Hf2BTe (R-3m), neutral Te vacancy, 28-atom cell by r2SCAN+SOC -> density of states within about 0.4 eV of the Fermi energy 0.388 states/eV per atom
Ta₂NbSi₂ (1 0 0) surface (No. 127), 10.0-Å-thick slab by r2SCAN meta-GGA -> density of states within about 0.2 eV of the Fermi energy 0.594 states/eV per atom
CaAg₂Zn₂ (No. 139), neutral calcium vacancy, 25-atom cell, μ_i = μ_i(pure element) by optB86b-vdW (remark: doubtful: it includes the strain energy of another functional's geometry) -> defect formation energy 2.86 eV
Ba₂AgGa₄Ge₃ (No. 115), neutral gallium self-interstitial, 30-atom supercell by r2SCAN meta-GGA -> density of states within about 0.4 eV of the Fermi energy 0.309 states/eV per atom
vanadium(III) chloride (VCl₃) (No. 162), neutral copper interstitial defect, 24-atom cell, V-rich growth conditions by r2SCAN meta-GGA (remark: doubtful: it includes the strain energy of another functional's geometry) -> defect formation energy 0.28 eV
Sc₃P (0 1 0) surface (No. 62), 12.4-Å-thick slab by DFT-LDA (remark: doubtful: it includes the strain energy of another functional's geometry) -> surface energy σ 1.66 J m⁻²
IrPt (1 0 0) surface (No. 129), 9.6-Å-thick slab by HSE06 hybrid DFT -> calculated E_gap 0.00 eV
Ga₆NAs₄Sb (No. 8), neutral gallium vacancy (site 3 of 6), 36-atom supercell by DFT-LDA -> density of states within about 0.4 eV of the Fermi energy 0.137 states/eV per atom